Computed values

According to PBEsol, neutral O_i in Al1 Ba1 Sr1 Zn1 (R3m, no. 160) (28-atom cell, from the pure elements) has a ΔEf of -4.85 eV.

According to PBEsol, neutral C_S (site 2 of 2) in C1 S4 Se3 Y8 (R-3m, no. 166) (32-atom cell, from the pure elements) has a ΔEf of 2.82 eV.

According to PBEsol, neutral Te_Ga (site 1 of 2) in Ga3 In5 Te8 (I4/mmm, no. 139) (32-atom cell, from the pure elements) (remark: doubtful) has a ΔEf of 0.42 eV.

At the PET-OMat-S (machine-learned potential) level, neutral V_Si in Nb1 Si2 Ti1 Y2 (P-4m2, no. 115) (24-atom cell, from the pure elements) shows a ΔEf of 3.34 eV.